1. NaMg<sub>7</sub>V<sub>2</sub>O<sub>9</sub>F [P4/mmm]: r2SCAN calculated density 3.93 g cm⁻³, E<sub>compound</sub> − E<sub>competing</sub> phases 52 meV atom⁻¹, energy of cohesion 5.22 eV/atom
2. Ca9La6Mg4Ag20Au6Te15 [P4/mmm]: PBEsol mean atomic volume 24.4 A^3/atom